DFT results

| crystal | case | theory | remark | difference in mean electrostatic potential at the atomic sites (upper layer minus lower) [mV] |
|---|---|---|---|---|
| AbBcA BaCcB-stacked α-In2Se3 bilayer with the fourfold-coordinated sides facing outward | out-of-plane pressure of 1 GPa, stacking labeled bottom to top, anions in uppercase | rev-vdW-DF2 with spin-orbit coupling | not checked against measurements; a layer's own planes slip at some shifts, so it may keep its form only by symmetry | 42.7 |
| an antiparallel bilayer of SnS2 in AbC AcB stacking | at +4% biaxial strain, sites lettered from the bottom, anions in capitals | rev-vdW-DF2 with spin-orbit coupling | not checked against measurements | 35.7 |
| parallel bilayer InSe with AbbA BccB stacking | under +4% biaxial strain, stacking listed bottom to top, anions in uppercase | rev-vdW-DF2 with spin-orbit coupling | not checked against measurements | 20.0 |
| antiparallel PtSe2 homobilayer with the stacking sequence AbC AcB | out-of-plane pressure of 1 GPa, stacking labeled bottom to top, anions in uppercase | rev-vdW-DF2 with spin-orbit coupling | not checked against measurements | 87.6 |
| an antiparallel bilayer of HfSe2 in AbC AcB stacking | under a vertical pressure of 4 GPa, sites lettered from the bottom, anions in capitals | rev-vdW-DF2 with spin-orbit coupling | not checked against measurements | 82.4 |
| an antiparallel bilayer of ZrSe2 in AbC AcB stacking | at -2% biaxial strain, sites lettered from the bottom, anions in capitals | HSE06 on r²SCAN+rVV10 geometries | not checked against measurements | 58.4 |